Boltzmann equation in PET-MAD, on a structure that the potential relaxed and DFT didn't gives CdIn2SnP4 [Pmm2] (temperature: 300) a BTE-calculated κ_latt in the direction of easiest heat flow at 300 K (ML interatomic potential) of 21.00 W/(m K), a smallest principal value of the MLIP-based BTE lattice thermal conductivity tensor at 300 K of 17.47 W/(m K), a κL,max/κL,min at 300 K (MLIP, BTE) of 1.20, a direction-averaged LTC in the isotopically pure limit at 300 K (MLP-based phonon BTE) of 19.36 W/(m K), an average phonon linewidth-to-frequency ratio at 300 K from the Boltzmann transport equation with a machine-learned interatomic potential of 0.53 % and a relative weight of the Wigner coherence term in κ_lat at 300 K (BTE with an ML interatomic potential) of 0.29 %.